Simulation summary

LAK on r2SCAN geometries run on amorphous InGaZnO4 quenched at 270 K/ps, Zn atom (bonded to 4 O; 3.04 Å from the defect) at interstitial H (charge -1; as H on metal; nearest metals In at 1.7 Å, Zn at 3.0 Å, Ga at 3.2 Å, Zn at 3.4 Å and Zn at 3.5 Å) (remark: such values missed their lab check; a learned potential made the glass; usually not the lowest form at this charge) finished: quadrupole coupling C_Q of ⁶⁷Zn = -20.0 MHz